First-principles data

## La3ScSn2 (space group Immm)
r2SCAN results
remark: metallic, and in good metals electrons carry most of the heat
K/μ: 1.88
longitudinal acoustic velocity: 3.81 km/s
S-wave velocity VS: 2.12 km/s
average acoustic velocity: 2.36 km/s
ΘD: 221 K
minimal lattice thermal conductivity (k_min): 0.44 W/(m K)

## Y6CSe3S2 (space group C2/m)
r2SCAN results
remark: metallic, and in good metals electrons carry most of the heat
K/μ: 1.54
longitudinal acoustic velocity: 5.60 km/s
S-wave velocity VS: 3.30 km/s
average acoustic velocity: 3.66 km/s
ΘD: 390 K
minimal lattice thermal conductivity (k_min): 0.87 W/(m K)

## C11H18EuI2N4O3 (space group P-1)
r2SCAN+rVV10 results
K/μ: 2.54
longitudinal acoustic velocity: 3.00 km/s
S-wave velocity VS: 1.52 km/s
average acoustic velocity: 1.71 km/s
ΘD: 226 K
minimal lattice thermal conductivity (k_min): 0.67 W/(m K)

## Zr2Te4O11Cl2 (space group P-1)
r2SCAN+rVV10 results
K/μ: 1.41
longitudinal acoustic velocity: 3.97 km/s
S-wave velocity VS: 2.40 km/s
average acoustic velocity: 2.65 km/s
ΘD: 308 K
minimal lattice thermal conductivity (k_min): 0.74 W/(m K)

## YPd9Sn2 (space group P4/mmm)
r2SCAN results
remark: metallic, and in good metals electrons carry most of the heat
K/μ: 2.58
longitudinal acoustic velocity: 4.67 km/s
S-wave velocity VS: 2.36 km/s
average acoustic velocity: 2.65 km/s
ΘD: 310 K
minimal lattice thermal conductivity (k_min): 0.81 W/(m K)

## K3GeO3(NH2) (space group P-1)
r2SCAN results
K/μ: 2.08
longitudinal acoustic velocity: 4.49 km/s
S-wave velocity VS: 2.43 km/s
average acoustic velocity: 2.71 km/s
ΘD: 329 K
minimal lattice thermal conductivity (k_min): 0.86 W/(m K)

## Hf3RhN (space group Cmcm)
r2SCAN results
remark: metallic, and in good metals electrons carry most of the heat
K/μ: 2.10
longitudinal acoustic velocity: 4.82 km/s
S-wave velocity VS: 2.60 km/s
average acoustic velocity: 2.90 km/s
ΘD: 341 K
minimal lattice thermal conductivity (k_min): 0.87 W/(m K)

## YbPdSn (space group Pnma)
r2SCAN results
remark: metallic, and in good metals electrons carry most of the heat
K/μ: 2.96
longitudinal acoustic velocity: 3.49 km/s
S-wave velocity VS: 1.68 km/s
average acoustic velocity: 1.89 km/s
ΘD: 201 K
minimal lattice thermal conductivity (k_min): 0.49 W/(m K)